First-principles data

1. Na2GeS3 [Cmc21]: DFT (PBEsol) ρ 2.40 g/cm^3 [measured: Na2GeS3 (monoclinic, P21/c): density = 2.51 g/cm³]
2. pyrite-type MgSe2: r²SCAN+rVV10 ρ 4.53 g/cm^3, energy relative to competing phases -22 meV atom⁻¹, E_coh 3.41 eV per atom